Within r²SCAN on PBEsol geometries, randomly placed Zn atoms on Al sites in cubic Al (aluminum) in Fm-3m (N_defects/N_sites = 25.0/100) is found to have a density of states at the Fermi level of 0.35 states/(eV atom).
A Ta atom (bonded to 5 N) of intact adsorbed Ta(NMe2)5 on clean C54 TiSi2(001) surface (adsorption density 0.64 nm⁻²) was studied in RPBE ΔSCF on r²SCAN+rVV10 geometries (remark: not checked against measurements; the thin slab distorts; the surface is metastable, as it has a lower form; at best metastable, as a reacted form is lower; a charge-transfer final state, so the main line may lie higher; less sure for a transition metal in a compound), where its core-level Ta 4f7/2 binding-energy shift (relative to Ta bonded to 5 N in gaseous Ta(NMe2)5, after adding the adsorbate-free surface's work function) equals -0.69 eV.
Within DD-RSH-CAM, substitutional Er on the Mo site in 2H-molybdenum diselenide is found to have a distance from the Er atom to its nearest neighbour, Se (charge 0) of 2.69 Å, a displacement of the Er atom from the lattice site (charge 0) of 0.01 Å, a distance from the Er atom to its nearest neighbour, Se (charge -1) of 2.69 Å, a displacement of the Er atom from the lattice site (charge -1) of 0.02 Å, a distance from the Er atom to its nearest neighbour, Se (charge -2) of 2.69 Å and a displacement of the Er atom from the lattice site (charge -2) of 0.03 Å.
Zn on Si's site in Ni2Si in Pnma was studied in RPBE on r²SCAN geometries (remark: not checked against measurements), where its solution energy (against bulk Zn and bulk Si) equals 0.78 eV.